Calculated properties

Crystal	Symmetry	System	Theory	Result
SnPtS4	P2/m	-	GLLB-SC	hole mass (harmonic mean over directions) 0.520 m_e
Al2GaAs3	Cmc21	-	DFT-LDA	hole mass (harmonic mean over directions) 0.228 m_e; highest zone-centre vibration of the computed cell 361.3 cm⁻¹; energy of mixing from GaAs and AlAs in the P63mc structure 2.900 meV/atom
Ge2TeSe	-	nanosheet	revPBE	hole mass (harmonic mean over directions) 0.252 m_e
Ge4S2SeTe	Pm	nanosheet, 2 layers	rev-vdW-DF2	hole mass (harmonic mean over directions) 0.512 m_e